formula, symmetry, system, functional, remark, result
diamond (C), -, H in an interstitial position neighboring P at a substitutional site, HSE06 hybrid DFT, -, binding energy (positive if they attract) (P_C(+1) + H_i(0) → P_C–H_i(+1)) -0.18 eV; binding energy (positive if they attract) (P_C(+1) + H_i(-1) → P_C–H_i(0)) 2.16 eV
sinoite (Si2N2O), -, P substitutional on Si neighboring a P substitutional on Si, HSE06 hybrid DFT, some electrons of P_Si–P_Si(-4) may be the host's own; P_Si–P_Si(-4) may not be converged; shallow levels aren't counted, lowest stable charge -4 e
CuCdAlS3(010), "Cm, #8", "outermost layer CuCdAlS3, subsurface CuCdAlS3, from the bulk band edges", r2SCAN meta-GGA, -, electron affinity 4.0 eV
Nb6MnRh(211), "Pm-3, #200", "outermost layer 2 Nb, subsurface Nb2MnRh", r2SCAN meta-GGA, -, surface energy 2.5 J/m²